With rev-vdW-DF2, we obtain for neutral iridium on the nickel site (next to 8 Al) in IrPt2Ni3Al6 intermetallic in P4mm (48-atom host supercell) a DOS within ~0.4 eV of E_F of 0.372 states/eV per atom. With v2-sregTM, we obtain for platinum incorporated on the gold sublattice (14-fold site) in calcium gold silicide CaAu6Si2 in P4/mmm (1 of 24 replaced) a DOS within ~0.4 eV of E_F of 0.280 states/eV per atom. With r2SCAN, we obtain for chromium incorporated on the niobium sublattice in Ta3NbW4 intermetallic in Pmmm (1 of 4 replaced) a DOS within ~0.4 eV of E_F of 0.693 states/eV per atom. Calculations on Zr2Co2Al intermetallic in Immm with BEEF-vdW yield a DOS within ~0.4 eV of E_F of 0.927 states/eV per atom. With PBEsol, we obtain for SrMg2PtIn in I4mm a DOS within ~0.4 eV of E_F of 0.525 states/eV per atom. Calculations on a neutral zirconium vacancy defect (site 3 of 8) in Zr8C3N5 in Cm (48-atom host supercell) with BEEF-vdW yield a DOS within ~0.4 eV of E_F of 0.227 states/eV per atom. Calculations on Ir2CoNi intermetallic in I4/mmm with HISS yield a DOS within ~0.4 eV of E_F of 0.371 states/eV per atom, a spin polarization ratio near the Fermi energy of -31.38 % and a maximum local spin moment of 2.352 Bohr magnetons. Calculations on a neutral strontium vacancy defect in Sr2Pt3AgAl4 intermetallic in P-4m2 (30-atom host supercell) with rev-vdW-DF2 yield a DOS within ~0.4 eV of E_F of 0.504 states/eV per atom. Calculations on a neutral La vacancy (site 3 of 3) in La8GeSe7 in I4/mmm (32-atom cell) with PBEsol yield a DOS within ~0.4 eV of E_F of 0.483 states/eV per atom. With LDA, we obtain for a neutral boron vacancy defect in zirconium indium boride Zr3InB in Pm-3m (35-atom host supercell) a DOS within ~0.4 eV of E_F of 0.736 states/eV per atom. With r2SCAN+SOC, we obtain for aluminum incorporated on the carbon sublattice (site 1 of 2) in Si6C in R3m (1 of 8 replaced) a DOS within ~0.4 eV of E_F of 0.120 states/eV per atom. Calculations on silicon incorporated on the tin sublattice in tin germanide SnGe11 in R3 (1 of 4 replaced) with r2SCAN+SOC yield a DOS within ~0.4 eV of E_F of 0.036 states/eV per atom. Calculations on Al substituting for Ta (site 1 of 2) in 4Hb-TaSe2 in P63/mmc (1 in 12) with HSE06+D3(BJ) yield a DOS within ~0.4 eV of E_F of 0.412 states/eV per atom. With HSE06, we obtain for Y8PtSe3S4 in R-3m a DOS within ~0.4 eV of E_F of 0.385 states/eV per atom. Calculations on a neutral palladium vacancy defect (9-fold site) in strontium palladium silicide SrPd3Si in P4/nmm (40-atom host supercell) with HISS yield a DOS within ~0.4 eV of E_F of 0.297 states/eV per atom. Calculations on Mg9In2Al intermetallic in P4/mmm with LDA yield a DOS within ~0.4 eV of E_F of 0.373 states/eV per atom. With LDA, we obtain for nitrogen incorporated on the oxygen sublattice in zirconium oxide Zr2O in P-3m1 (1 of 9 replaced) a DOS within ~0.4 eV of E_F of 0.453 states/eV per atom. With HSE06, we obtain for Pt4Sn intermetallic in C2/c a DOS within ~0.4 eV of E_F of 0.433 states/eV per atom. Calculations on UWB4 in Cmmm with PBEsol yield a DOS within ~0.4 eV of E_F of 0.811 states/eV per atom, a spin polarization ratio near the Fermi energy of 7.37 % and a maximum local spin moment of 0.301 Bohr magnetons. With HSE12s, we obtain for a neutral carbon vacancy defect in Ti3Hf2C2N3 in R-3m (40-atom host supercell) a DOS within ~0.4 eV of E_F of 0.271 states/eV per atom. Calculations on the chromium titanium niobium nitride Cr2Ti3NbN6 in P3m1 with PBEsol yield a DOS within ~0.4 eV of E_F of 0.467 states/eV per atom, a spin polarization ratio near the Fermi energy of 8.73 % and a maximum local spin moment of 1.990 Bohr magnetons. With PBEsol, we obtain for the magnesium iridium zinc silicide Mg3Ir2ZnSi2 in Cm a DOS within ~0.4 eV of E_F of 0.232 states/eV per atom. Calculations on magnesium incorporated on the silver sublattice (4-fold site) in Sr2Ag3ZnAl4 intermetallic in C222 (1 of 9 replaced) with N12 yield a DOS within ~0.4 eV of E_F of 0.469 states/eV per atom. With PBEsol, we obtain for neutral interstitial hydrogen in barium silver nitride Ba6AgN in R-3 (32-atom host supercell) a DOS within ~0.4 eV of E_F of 1.100 states/eV per atom.